Calculated properties

[DFT (r2SCAN)] TiCuSn(0001) surface (space group P63mc, no. 186), top layer a half layer of Ti, then Sn: work function = 3.5 eV
[DFT (r2SCAN)] wurtzite aluminum nitride (space group P63mc, no. 186), calcium–zirconium complex (Ca(Al)–Zr(Al)): lowest energy found relative to the nearest pair (charge 0, 4.37 Å apart) = 0.20 eV